r2SCAN gives the (20-23) surface of Hf2InN (space group P63/mmc) a surface energy of 1.7 J m⁻².